Computed values

When Zn8Te3Se5 [Cm] is calculated with PBEsol+D3 (remark: doubtful: it includes the strain energy of another functional's geometry), the ΔE_mix vs. R-3m ZnTe and R-3m ZnSe is 9.591 meV/atom.

We ran PBEsol+D3 on Zn4TeSe3 [R-3m] (remark: doubtful: it includes the strain energy of another functional's geometry) and found that its ΔE_mix vs. R-3m ZnTe and R-3m ZnSe is 6.755 meV/atom.